First-principles data

Q: What does PBEsol give for tetragonal Mg2SnSiN4 (I-42m) (at p = 8 GPa)?
A: The total (electronic + ionic) dielectric constant is 9.0.

Q: What does MS-PBEl give for tetragonal Fe4HfSi3 (P4/mmm) (biaxially strained by -3% in the (001) plane, cell otherwise fixed)?
A: The energy difference ΔE with respect to the unstrained lattice is 41.11 meV atom⁻¹ and the mean biaxial stress (tension positive) is -20.56 GPa.